First-principles data

DFT-r2SCAN gives TiCrCAs [R3m] an electronic DOS in a window of about ±0.4 eV centered on the Fermi energy of 0.728 states/eV per atom.